Formula	Space group	Case	Functional	Remark	Static dielectric constant	measured
Rb5NaO2Te	P4/mmm	-	PBEsol	doubtful	8.4	-
ilmenite magnesium titanate	-	biaxial ε∥ = +1%, (11-20) plane	PBEsol	-	19.6	unstrained MgTiO3 (R-3): static permittivity 17
Y2S3 (yttrium sulfide)	Fddd	in the Sc2S3 lattice	PBEsol	doubtful	17.1	-
Al5P2As3	I-4m2	biaxial ε∥ = -2%, (110) plane	PBEsol	doubtful	11.0	-
brownmillerite Sr2In2O5	Ima2	-1% uniaxial strain along [001]	r²SCAN	-	12.9	-
Mg3Zn3S2Te3Se	Cm	-2% axial strain in the [010] direction	r²SCAN	-	8.6	-
Mg3ZnGe4O12	C2	-	r²SCAN	-	8.6	-
Na3Sr3AsSb2	P-62m	pressure: 4.5 GPa	r²SCAN	-	12.9	-
cubic CsYbCl3	-	+1.6% axial strain in the [110] direction	SG4	-	9.9	-
ZnAl2Se4 (zinc aluminum selenide)	P-42m	uniaxial strain ∥ [110]: +1.5%, transverse dimensions constant	PBEsol	-	9.5	-
Y2In2AlN5	R-3m	-	PBEsol	-	37.2	-
Ca2CdO3	Immm	-	PBEsol	-	16.6	-
SrCaAl2Si2O8F2	C2	-	PBEsol	-	9.9	-
Y2Ag2Se3S	Cm	pressure: 6 GPa	PBEsol	-	15.0	-
Ge4RuP4	P1	-	PBEsol	doubtful	21.6	-
AgAl3As2Te2	P-4m2	biaxial ε∥ = +0.8%, (100) plane	PBEsol	doubtful	11.5	-
LiVF6	Fm-3m	-	r2SCAN+D3(BJ)-ATM	-	6.7	-
CsK3H4	I4/mmm	pressure: 1.5 GPa	PBEsol	-	9.9	-
Al2Se2Te	I41md	-4.5% axial strain in the [100] direction	r²SCAN	-	7.6	-
CaGeO3	R-3	-	PBEsol	-	12.3	CaGeO3 (perovskite, Pnma): static permittivity 25 (approximate, decompressed high-pressure phase, infrared reflectivity)
YNbO4 (yttrium niobate)	F-43m	-	r2SCAN+D3(BJ)	-	4.0	-
Mg3Zn3S2Te2Se2	Cm	-	r²SCAN	-	8.6	-
AgCuAl2S2Te2	C2	-	PBEsol	doubtful	10.5	-
Hf3ZrO8	P1	-	r²SCAN	-	22.6	-